Simulation summary

Ti2MoFe6 [P-62m, No. 189] by PBEsol+DMFT at 600 K with a fixed double counting -> relative DMFT spectral weight of the magnetic ions at the poorer gap edge (taken as 0 for no gap or a gap set by a wide band) 0.00 %
Zr2(CN2)N2 [Immm, No. 71], (011) surface plane by r2SCAN -> ionization potential 5.39 eV
Ti4Mn2Al [R-3m, No. 166], double counting: fixed, bands: r2scan, kelvin: 600 by r2SCAN+DMFT at 600 K with a fixed double counting, paramagnetic -> charge gap of the paramagnetic DMFT solution 0.0 eV, largest PM-state long-lived site magnetic moment along one axis calculated with DMFT 1.29 Bohr magnetons, largest instantaneous local magnetic moment along one axis from DMFT 2.44 Bohr magnetons
ilmenite-type MnVO3 [P-1, No. 2] by r2SCAN+U -> spontaneous magnetization 0.00 T
FeGa2N3 [Cmc21] by HSE06 -> computed VBM–CBM gap 3.21 eV
W3Al8 [C2/m, No. 12] by r2SCAN -> formation enthalpy -0.20 eV per atom
CsFeTe2 [I-4m2, No. 119] by r2SCAN+rVV10 -> volume 35.0 Å^3/atom
VRu3Ge2 [P4/nmm] by r2SCAN -> shear modulus G 99 GPa, elastic modulus 262 GPa
Ir2CoGa [Fm-3m, No. 225] by r2SCAN -> net magnetic moment μ 0.66 μB/atom
NaNbO3 [C2/c, No. 15] by r2SCAN -> incompressibility 52 GPa [measured: NaNbO3 (Pbcm): bulk modulus = 157.5 GPa (298 K)]
HfZn3 [R-3m, No. 166] by r2SCAN -> ρ 9.73 g/cm³, cohesive energy per atom 2.91 eV per atom, D(EF) 0.539 per eV per atom
ScSiCN [P63mc] by r2SCAN -> net magnetic moment μ 0.00 μB/atom
NaCl-type CdS by r2SCAN -> shear modulus G 39 GPa, elastic modulus 100 GPa [measured: CdS (P63mc): shear modulus = 15 GPa, Young's modulus = 45 GPa]
Nb2V5Cu3 [Amm2, No. 38] by r2SCAN -> volume 13.9 Å^3/atom
Fe3GaO6 [Ima2, No. 46] by r2SCAN+U -> formation enthalpy -1.75 eV per atom
SiTeS4 [P21/c] by r2SCAN+rVV10 -> computed VBM–CBM gap 1.60 eV